Computed values

PET-MAD (a learned potential) predicts that the Mo Σ17(410) GB (configuration 2) with C interstitials in positions 1 and 2 and O substituting for Mo at the compressed site has a segregation energy per defect of -2.07 eV, a boundary energy of -0.355 J/m² and an excess volume of 0.499 Å.